## scandium trialuminide (Al3Sc) (space group Pm-3m, no. 221), vacancy-mediated Ag diffusion, on Al's site, paired with a vacancy of Al, rich limits set by the pure elements or spontaneous vacancies, ignoring other compounds
optB86b-vdW on r2SCAN geometries results
remark: the same calculation in r2SCAN missed its lab check; diffusion in real samples may be far faster
Q with thermal equilibrium vacancies (Al-rich limit): 2.56 eV
Q with thermal equilibrium vacancies (Sc-rich limit): 1.92 eV

## iridium(IV) oxide (IrO2) (space group P4_2/mnm, no. 136), vacancy-mediated Ru diffusion, on Ir's site, paired with a vacancy of Ir, rich limits set by the pure elements or spontaneous vacancies, ignoring other compounds
RPBE on r2SCAN geometries results
remark: the same calculation in r2SCAN missed its lab check; a lower path may be missing; diffusion in real samples may be far faster
Q with thermal equilibrium vacancies (Ir-rich limit): 6.09 eV
Q with thermal equilibrium vacancies (O-rich limit): 4.27 eV

## nickel monoaluminide (NiAl) (space group Pm-3m, no. 221), vacancy-mediated Fe diffusion, on Ni's site, paired with a vacancy of Ni, rich limits set by the pure elements or spontaneous vacancies, ignoring other compounds
optB86b-vdW on r2SCAN geometries results
remark: the same calculation in r2SCAN missed its lab check; an upper bound; diffusion in real samples may be far faster
Q with thermal equilibrium vacancies (Ni-rich limit): 3.87 eV
Q with thermal equilibrium vacancies (Al-rich limit): 2.80 eV

## Ta2C (space group P-3m1), Mo migration by the vacancy mechanism, on Ta's site, paired with a vacancy of Ta, rich limits set by the pure elements or spontaneous vacancies, ignoring other compounds
r2SCAN results
remark: this method missed its lab check; diffusion in real samples may be far faster
Q with thermal equilibrium vacancies (Ta-rich limit): 8.53 eV
Q with thermal equilibrium vacancies (C-rich limit): 7.43 eV